NiFeOF3 (space group P-1)
functional: r2SCAN+rVV10
ΔHf: -2.16 eV atom⁻¹